Simulation summary

## stibnite (antimony sulfide), Ti interstitial defect
r²SCAN+rVV10 results
remark: this charge state isn't settled
Bader charge of the Ti atom in charge state +4: 1.79 e
Bader charge of the Ti atom in charge state +3: 1.65 e
Bader charge of the Ti atom in charge state -3: 1.55 e
Bader charge of the Ti atom in charge state -4: 1.58 e

## cubic ordered In0.25Al0.75P [P-43m], Ti interstitial defect, ordered alloy
DFT (r2SCAN) results
remark: this charge state isn't settled
Bader charge of the Ti atom in charge state -1: 0.88 e